First-principles data

Q: What does r2SCAN give for GaRhMo6 [Pm-3, cubic] (element: Rh)?
A: The surface energy of the most stable facet and termination is 2.16 J m-2 and the work function ϕ of the energetically favoured termination of the easiest-to-form crystal face is 4.69 eV.

Q: What does r2SCAN+rVV10 give for La9BaAs8SeS [Cm, monoclinic]?
A: The surface energy of the most stable facet and termination is 1.23 J m-2 and the work function ϕ of the energetically favoured termination of the easiest-to-form crystal face is 2.88 eV.